Task: estimate the DFT-PBEsol result for (La, Ta)-codoped t-Hf₀.₅Zr₀.₅O₂ (P42/nmc) with dopants on 6.25% and 6.25% of cation sites, respectively (clamped to the polar phase's (001) plane at 0% biaxial strain, in its own lowest orientation, one quasi-random Hf14Zr14La2Ta2O64 cell) (remark: the same calculation in r2SCAN+rVV10 missed its lab check; the tetragonal cell is distorted, and is tetragonal only on average).
Answer: energy relative to the polar o-phase (Pca2_1) film 28.7 meV per formula unit